Simulation summary

formula & symmetry & case & functional & remark & result \\
\hline
monoclinic ZrO2 & P21/c & Be on Zr's site, charge -2 & DFT-r2SCAN & such values missed their lab check, which had only other elements & initial-state Zr 3d binding-energy shift from the perfect crystal (one atom 3.0 Å from the defect's centre) -0.31 eV; initial-state Zr 3d binding-energy shift from the perfect crystal (one atom 3.3 Å from the defect's centre) -0.32 eV; initial-state Zr 3d binding-energy shift from the perfect crystal (one atom 3.4 Å from the defect's centre) -0.38 eV; initial-state Zr 3d binding-energy shift from the perfect crystal (one atom 3.5 Å from the defect's centre) -0.30 eV; initial-state Zr 3d binding-energy shift from the perfect crystal (one atom 3.6 Å from the defect's centre) -0.47 eV; initial-state Zr 3d binding-energy shift from the perfect crystal (one atom 3.8 Å from the defect's centre) -0.47 eV \\
HfZrO4 & Pc, No. 7 & hafnium vacancy (V_Hf), -4 charge state, polar o-phase, Hf and Zr ordered on alternate (001) planes & DFT-r2SCAN & such values missed their lab check, which had only other elements & initial-state Zr 3d binding-energy shift from the perfect crystal (one atom 3.3 Å from the defect's centre, the lower in value of 2 sorts there) -0.80 eV; initial-state Zr 3d binding-energy shift from the perfect crystal (one atom 3.3 Å from the defect's centre, the higher in value of 2 sorts there) -0.67 eV; initial-state Zr 3d binding-energy shift from the perfect crystal (one atom 3.4 Å from the defect's centre, the lower in value of 2 sorts there) -0.84 eV; initial-state Zr 3d binding-energy shift from the perfect crystal (one atom 3.4 Å from the defect's centre, the higher in value of 2 sorts there) -0.68 eV; initial-state Zr 3d binding-energy shift from the perfect crystal (one atom 3.6 Å from the defect's centre) -0.86 eV \\